Calculated properties

crystal  symmetry  system  method  result
rhombohedral ordered In0.5Al0.5Bi (11-20)  #166  6.4 Å film  PBE  mean NN distance 2.931 angstrom; separation of the film's two opposite outermost atomic planes 5.284 angstrom; shortest nearest-neighbor distance 2.744 angstrom
AgCu2  P-3m1  (11-20) surface, 4.0 Å film  r2SCAN  mean NN distance 2.500 angstrom; separation of the film's two opposite outermost atomic planes 2.912 angstrom; shortest nearest-neighbor distance 2.360 angstrom
RbKCu2O4  Amm2  (010) surface, 11.7 Å film  PBEsol  mean NN distance 2.028 angstrom; separation of the film's two opposite outermost atomic planes 9.532 angstrom; shortest nearest-neighbor distance 1.818 angstrom
Si5GeP6  -  two-dimensional structure  r2SCAN  mean NN distance 2.269 angstrom; height difference Δz between the highest and lowest atoms 4.745 angstrom; a 3.534 angstrom; b lattice parameter 20.56 angstrom; mean nearest-neighbour (NN) distance of germanium for a coordination number of 4 2.344 angstrom; mean nearest-neighbour (NN) distance of silicon for a coordination number of 4 2.292 angstrom
rhombohedral bismuth (0001)  #166  3.9 Å film  PBEsol  mean NN distance 3.074 angstrom; separation of the film's two opposite outermost atomic planes 1.619 angstrom; shortest nearest-neighbor distance 3.074 angstrom
C54 TiSi2  Fddd  (001) surface, 4.3 Å film  PBEsol  mean NN distance 2.472 angstrom; separation of the film's two opposite outermost atomic planes 2.206 angstrom; shortest nearest-neighbor distance 2.444 angstrom
anhydrite (calcium sulfate)  #63  (001) face, 10.5 Å film  r2SCAN  mean NN distance 1.618 angstrom; separation of the film's two opposite outermost atomic planes 9.370 angstrom; shortest nearest-neighbor distance 1.462 angstrom
rhombohedral ordered In0.5Al0.5Sb (11-20)  #160  11.4 Å film  PBE  mean NN distance 2.730 angstrom; separation of the film's two opposite outermost atomic planes 9.916 angstrom; shortest nearest-neighbor distance 2.679 angstrom